* clean Mo(110) surface, surface Mo atom (bonded to 10 Mo, and to B of the adsorbate; level with the adsorbate-free surface's top heavy atom) beside the adsorbed product of the step BCl3 → BCl2* + Cl*, adsorbed at an areal density of 0.89/nm²: r2SCAN+rVV10 (remark: the product may have lower forms) smallest bond length d(Mo–Mo) 2.62 Å, longest Mo-Mo bond distance 3.23 Å, d(Mo–B_ads) 2.20 Å